First-principles data

At the DFT (LDA) level, orthorhombic La2NiRhGe6 in Amm2, No. 38 (remark: doubtful: it includes the strain energy of another functional's geometry) shows a heat of formation of -0.75 eV per atom.
According to DFT (r2SCAN), tetragonal BeHg3S4 in I-42m, No. 121 has a heat of formation of -0.46 eV per atom.
According to rVV10, CAl4Cl6O in R3m has a heat of formation of -1.11 eV per atom.
At the PET-MAD-S 1.6 (machine-learned potential) level, tetragonal ordered CsCaSb0.25P0.25As0.5 in I4mm, No. 107 shows a heat of formation of -1.03 eV per atom.
At the DFT (r2SCAN) level, triclinic ordered LiTe0.25S0.75 in P1, No. 1 shows a heat of formation of -1.00 eV per atom.
At the DFT (PBEsol) level, tetragonal CuAlS2 (copper aluminum disulfide) in P42/m, No. 84 shows a heat of formation of -0.67 eV per atom.
According to vdW-DF-cx, tetragonal LiIn2AsS2 in I-4m2, No. 119 has a heat of formation of -0.74 eV per atom.
According to SevenNet-0+D3(BJ) (machine-learned potential), hexagonal Cs6AgAuO2 in P-6m2, No. 187 has a heat of formation of -0.68 eV per atom.